First-principles data

Compound, Space group, expt., Functional, Formation energy [eV per atom]
ZrAg₃, I4/mmm, -, r²SCAN, 0.02
RhHg2, P4/mmm, "formation enthalpy = -13.6 kcal/mol, or -0.197 eV/atom (vapour pressure)", rev-vdW-DF2, 0.02
Ta₄AgSe₂, I4/mmm, -, r²SCAN, -0.30
Hf9Os4B, P63/mmc, -, r²SCAN, -0.44
Li₆TiW(O₂)₈, C2/m, -, r²SCAN, -1.33
CrZr₂O₄(AsO₄)₂, Pbcn, -, r²SCAN, -2.29
RaCO₃, Pnma, -, r2SCAN+rVV10, -2.42
tetragonal CeNbO₄, -, -, r2SCAN+U, -3.51
Mn3Al4Si3, P4/nmm, -, r²SCAN, -0.24
Sc₆Hf₄C₈Te, P2/m, -, r²SCAN, -0.89
Zn₂InAl₃Se₈, P1, -, r2SCAN+rVV10, -0.91
SbTe₅, P3̄m1, -, r2SCAN+D4, -0.01